First-principles data

[r2SCAN, intrinsic part, bands filled at 300 K] LaIr2Au3 in P6/mmm: spin Hall conductivity (r2SCAN) = 324 ħ/e S/cm, unconventional spin Hall conductivity (r²SCAN, spin polarisation along the spin flow) = 182 ħ/e S/cm
[r2SCAN, intrinsic part, bands filled at 300 K] epsilon-Hf3N2: spin Hall conductivity (r2SCAN) = -365 ħ/e S/cm, unconventional spin Hall conductivity (r²SCAN, spin polarisation along the spin flow) = 120 ħ/e S/cm
[r2SCAN, intrinsic part, bands filled at 300 K] RuPt in P4/nmm: spin Hall conductivity (r2SCAN) = 1020 ħ/e S/cm, unconventional spin Hall conductivity (r²SCAN, spin polarisation along the spin flow) = 266 ħ/e S/cm
[r2SCAN, intrinsic part, bands filled at 300 K] HfPo2Te3 in Cmcm: spin Hall conductivity (r2SCAN) = 212 ħ/e S/cm, unconventional spin Hall conductivity (r²SCAN, spin polarisation along the spin flow) = 283 ħ/e S/cm
[r2SCAN, intrinsic part, bands filled at 300 K] HfTa10Nb3C7 in P3: spin Hall conductivity (r2SCAN) = -1163 ħ/e S/cm, unconventional spin Hall conductivity (r²SCAN, spin polarisation along the spin flow) = 93 ħ/e S/cm
[r2SCAN, intrinsic part, bands filled at 300 K] Pt2TeSe in R3m: spin Hall conductivity (r2SCAN) = 57 ħ/e S/cm, unconventional spin Hall conductivity (r²SCAN, spin polarisation along the spin flow) = 160 ħ/e S/cm
[r2SCAN, intrinsic part, bands filled at 300 K] PtAg in P-6m2: spin Hall conductivity (r2SCAN) = 1063 ħ/e S/cm, unconventional spin Hall conductivity (r²SCAN, spin polarisation along the spin flow) = 45 ħ/e S/cm
[r2SCAN, intrinsic part, bands filled at 300 K] Pd4Pt16As5Se11 in P1: spin Hall conductivity (r2SCAN) = 303 ħ/e S/cm, unconventional spin Hall conductivity (r²SCAN, spin polarisation along the spin flow) = 541 ħ/e S/cm
[r2SCAN, intrinsic part, bands filled at 300 K] Nb3WO5 in Amm2: spin Hall conductivity (r2SCAN) = -183 ħ/e S/cm, unconventional spin Hall conductivity (r²SCAN, spin polarisation along the spin flow) = 245 ħ/e S/cm
[r2SCAN, intrinsic part, bands filled at 300 K] Pb4Bi3 in I-43d: spin Hall conductivity (r2SCAN) = 987 ħ/e S/cm, unconventional spin Hall conductivity (r²SCAN, spin polarisation along the spin flow) = 0 ħ/e S/cm
[r2SCAN, intrinsic part, bands filled at 300 K] HfTaC2 in R-3m: spin Hall conductivity (r2SCAN) = -254 ħ/e S/cm, unconventional spin Hall conductivity (r²SCAN, spin polarisation along the spin flow) = 41 ħ/e S/cm
[r2SCAN, intrinsic part, bands filled at 300 K] TaW in P4/nmm: spin Hall conductivity (r2SCAN) = -300 ħ/e S/cm, unconventional spin Hall conductivity (r²SCAN, spin polarisation along the spin flow) = 153 ħ/e S/cm